Calculated properties

When CH$_3$CH$_2$O adsorbed on Ru(0001) precovered with 1.3 dmpd per nm² (1.59 nm² cell, dmpd: 2,4-dimethylpentadienyl) is calculated with rev-vdW-DF2 (remark: this method missed its lab check on clean surfaces; the clean surface's cell may differ in width), the change in adsorption energy relative to the clean surface (positive = weaker binding) is 0.18 eV.
We ran r²SCAN with HSE06 band edges on Pt on Al's site in InAl7N8 [Cm] (an ordered alloy, on the 2a site with 4 N neighbours at a mean 1.91 Å, with chemical potentials relative to the elements of -1.88 eV for Pt and -3.06 eV for Al) (remark: an unsure finite-size correction; not checked against measurements) and found that its formation energy at the VBM for charge state -3 is 16.30 eV.
We ran HSE06 on r²SCAN geometries on a Zn atom (neighbours O at 1.89, 1.91 and 1.94 Å; nearest metal Zn at 2.71 Å; 1.85 Å from the defect) at an O vacancy (charge +2; the missing O was bonded to 4 Zn; nearest metals Zn at 1.9 Å, Zn at 1.9 Å, Zn at 2.1 Å, Zn at 2.3 Å and Zn at 3.4 Å) in amorphous In-Zn oxide (In:Zn = 1:5) (remark: such values missed their lab check; a learned potential made the glass; includes a lasting rearrangement of the glass) and found that its ⁶⁷Zn NQCC (C_Q) is 50.8 MHz and its electric-field-gradient (EFG) asymmetry η is 0.38.
We ran ωB97M-V/SMD//B3LYP-D4 on the aqueous cleavage of the Si-N bond of Si(OSi(OH)3)(OH)2-NHSiH3 (a cluster model of nitride with silica on it) by HF with H3PO4 (3 further explicit waters, etchant at 1 mol/L, its parts already together, associative path) (remark: this method missed its lab check) and found that its electronic energy of the reactant complex relative to the isolated reactants is -59.8 kJ/mol, its electronic energy of transition state 1 (silicon–fluorine bond formation) referenced to the infinitely separated reactants is -60.6 kJ/mol, its E$_{el}$(adduct intermediate) − E$_{el}$(separated reactants) is -102.5 kJ/mol, its E$_{el}$(TS2, Si–N cleavage) − E$_{el}$(separated reactants) is -90.5 kJ/mol and its product complex (PC) electronic energy relative to infinitely separated reactants is -145.3 kJ/mol.
We ran DD-PBE0 on HSE06 geometries on lithium substituting for gallium ($\mathrm{Li_{Ga}}$) in monoclinic Ga$_2$O$_3$ (charge -1, spin 1/2, on the Ga site with 4 O at a mean 1.84 Å, about Cs symmetry, nucleus: Ga with 4 O at 1.78 to 1.88 Å, 3.48 Å from the atom with the most spin, mean of 2 alike) and found that its spin density integrated over the atom's Voronoi cell is 0.000 electrons.
We ran DD-PBE0 on HSE06 geometries on Ni on Zr's site in monoclinic ZrO2 [P21/c] (charge -2, spin 1, about C1 symmetry, nucleus: Zr with 7 O at 1.97 to 2.33 Å, 3.8 Å from the atom with the most spin) (remark: hardly checked against measurements for such a metal; the isotropic part lacks core polarization) and found that its ⁹¹Zr anisotropic hyperfine coupling constant b (A∥ = a + 2b) is -0.45 MHz.
We ran harmonic transition-state theory on RPBE//rev-vdW-DF2 on the reaction Zr(CH3O)* → Zr* + CH3O* on Al-terminated D023-ZrAl3(110) and found that its decadic logarithm of the forward rate coefficient in s⁻¹ at 200 °C is -5.3, its decadic logarithm of the forward rate coefficient in s⁻¹ at 300 °C is -2.3, its decadic logarithm of the forward rate coefficient in s⁻¹ at 400 °C is -0.2 and its log₁₀(k_−1/s⁻¹), reverse step, per site with θ = 1 for each reacting adsorbate, T = 300 °C is 5.3.
When Ni$_{72}$Al$_{18}$N$_{10}$ with an amorphous structure (melt-quenched, ferromagnetic initial moments) is calculated with r²SCAN on PBEsol geometries (remark: this functional tends to overestimate metals' moments; a learned potential made the glass), the mean magnitude of the local magnetic moments is 0.07 μB and the maximum absolute atomic magnetic moment is 0.56 μB.